First-principles data

HSE06+D3(BJ) gives Hf2NbSe6 (R-3) a near-Fermi-level density of states (DOS, window half-width ≈ 0.2 eV) of 0.341 states/eV per atom.